Simulation summary

ordered Mg₀.₅Hg₀.₅O [R-3m] was studied in r2SCAN+rVV10, where its enthalpy of formation equals -1.74 eV/atom.